We ran SCAN on a substitutional gold impurity at the platinum site (Au_Pt) in orthorhombic platinum monosilicide (Pnma) (1/16 substitution) (remark: doubtful: it includes the strain energy of another functional's geometry) and found that its substitution energy E_sub is 2.00 eV.
We ran PBE on Ge substituting for Ga (site 4 of 4) in Ga2BP3 (Pm) (1 in 8) (remark: doubtful) and found that its substitution energy E_sub is 1.27 eV.
We ran r2SCAN on a substitutional lutetium impurity at the yttrium site (Lu_Y) in AlRu3YSi (P-6m2) (1/6 substitution) (remark: doubtful: it includes the strain energy of another functional's geometry) and found that its substitution energy E_sub is 0.22 eV.
We ran PBE on a substitutional zinc impurity at the lithium site (Zn_Li) (site 2 of 2) in m-lithium zirconium oxide (1/12 substitution) and found that its substitution energy E_sub is 4.02 eV.
When a substitutional phosphorus impurity at the nitrogen site (P_N) in zinc blende gallium mononitride (F-43m) (1/27 substitution) is calculated with PET-OMAD-S (machine-learned potential), the substitution energy E_sub is 2.34 eV.
When a substitutional antimony impurity at the silicon site (Sb_Si) in ordered TaSi0.5Ge0.5 (Imm2) (1/8 substitution) is calculated with PBE, the substitution energy E_sub is 1.35 eV.
We ran PBEsol on a substitutional manganese impurity at the cobalt site (Mn_Co) in Al3Co (P4/mmm) (1/8 substitution) and found that its substitution energy E_sub is 0.90 eV.
We ran LDA on a substitutional phosphorus impurity at the sulfur site (P_S) in Nb2CS2 (R-3m) (1/14 substitution) (remark: doubtful: it includes the strain energy of another functional's geometry) and found that its substitution energy E_sub is 1.67 eV.
When a substitutional zinc impurity at the aluminum site (Zn_Al) in AlInO3 (R32) (1/8 substitution) is calculated with SevenNet-l3i5+D3(BJ) (machine-learned potential), the substitution energy E_sub is 4.83 eV.
We ran RPBE on a substitutional niobium impurity at the tantalum site (Nb_Ta) in TaSi3C4 (P3m1) (1/4 substitution) (remark: doubtful: it includes the strain energy of another functional's geometry) and found that its substitution energy E_sub is 0.27 eV.
When a substitutional tungsten impurity at the tantalum site (W_Ta) in B2TaNbO8 (I-4m2) (1/4 substitution) is calculated with PBE, the substitution energy E_sub is 3.81 eV.
When Au substituting for Hg in LiMgPdHg (F-43m) (1 in 8) is calculated with rev-vdW-DF2 (remark: doubtful: it includes the strain energy of another functional's geometry), the substitution energy E_sub is -0.18 eV.
When a substitutional tellurium impurity at the sulfur site (Te_S) (site 4 of 4) in Sb4AsPS4 (Cm) (1/12 substitution) is calculated with PBEsol, the substitution energy E_sub is 0.56 eV.
We ran PET-OMat-S (machine-learned potential) on a substitutional tantalum impurity at the zirconium site (Ta_Zr) in ordered Hf0.6Zr0.4N (C2/m) (1/6 substitution) and found that its substitution energy E_sub is 1.77 eV.
We ran PET-OMAD-S (machine-learned potential) on N substituting for C (site 1 of 4) in SnSi3C4 (P3m1) (under -1.5% of biaxial strain in the (0001) plane (on the ordered crystal's own axes), 1 in 16) and found that its substitution energy E_sub is -1.25 eV.
We ran AM05 on a substitutional platinum impurity at the zinc site (Pt_Zn) in Zn2C (Pnnm) (1/16 substitution) (remark: doubtful: it includes the strain energy of another functional's geometry) and found that its substitution energy E_sub is 0.30 eV.
We ran PET-MAD-S 1.6 (machine-learned potential) on a substitutional vanadium impurity at the tantalum site in ordered Ta0.25Nb0.75 (Fm-3m) (1/8 substitution) and found that its substitution energy E_sub is 0.15 eV.
We ran revPBE on a substitutional chlorine impurity at the sulfur site (Cl_S) (site 2 of 5) in a sheet of ordered Hf0.4Zr0.6S2 (1/20 substitution) (remark: doubtful: it includes the strain energy of another functional's geometry) and found that its substitution energy E_sub is -0.23 eV.
When a substitutional gallium impurity at the platinum site (Ga_Pt) (4-fold site) in HgPt2Se3 (P-3m1) (1/12 substitution) is calculated with LDA, the substitution energy E_sub is 0.42 eV.
When a substitutional gallium impurity at the tin site (Ga_Sn) in SnGeSiN4 (Cc) (1/4 substitution) is calculated with PBEsol, the substitution energy E_sub is -0.57 eV.
When a substitutional nickel impurity at the titanium site (Ni_Ti) in BST 50/50 (Amm2) (1/8 substitution) is calculated with r2SCAN, the substitution energy E_sub is 8.58 eV.
We ran SevenNet-0 (machine-learned potential) on a substitutional indium impurity at the magnesium site (In_Mg) (site 2 of 2) in ZnCdMg2O4 (Cm) (1/8 substitution) and found that its substitution energy E_sub is 2.84 eV.
We ran PBE+D3(BJ) on a substitutional tin impurity at the hafnium site (Sn_Hf) (next to 6 Se) in HfSeS (P-3m1) (1/12 substitution) and found that its substitution energy E_sub is 3.54 eV.
When P substituting for S in 2H-WS2 (P63/mmc) (under +2% of biaxial strain in the (0001) plane, 1 in 16) is calculated with PBE+D3(BJ), the substitution energy E_sub is 1.72 eV.